Computed values

compound  space group  functional  remark  E$_{form}$ [eV per atom]
K$_2$CuAgHf$_2$S$_6$  Amm2  SevenNet-0 (machine-learned potential)  -  -1.22
Ni$_2$Pd$_2$SbAs  P4mm  PBEsol  -  -0.29
TlKS  Pnma  r²SCAN  -  -0.88
TaFeP  Pnma  WC  doubtful: it includes the strain energy of another functional's geometry  -0.92
K$_4$TaNb$_3$N$_8$  P$\bar{4}$  r²SCAN  -  -1.07
TiMo3Se6Te2  Cm  r2SCAN+D3(BJ)  -  -0.69
Sr$_2$HgGe  Pm$\bar{3}$m  PBEsol  -  -0.55
Rb$_2$NbBr$_2$I$_4$  I4/mmm  vdW-DF3-opt2  -  -1.37
V4AuAlB2  P-6m2  RPA@r2SCAN  -  -0.27
TaRu  Imma  optB86b-vdW  doubtful: it includes the strain energy of another functional's geometry  -0.22
CaPb$_2$S$_3$  I4/mmm  r²SCAN  -  -1.26
InGaO3  C2/c  SCAN  doubtful: it includes the strain energy of another functional's geometry  -1.98
C$_6$F$_6$  P2$_1$/c  rVV10  -  -0.93
BaYGe$_2$  Cmcm  WC  doubtful: it includes the strain energy of another functional's geometry  -0.80
Co$_6$HfTaTiSi$_6$  Fmm2  HSE06  -  -0.48
Zr2MoC2  P-6m2  LDA  doubtful: it includes the strain energy of another functional's geometry  -0.54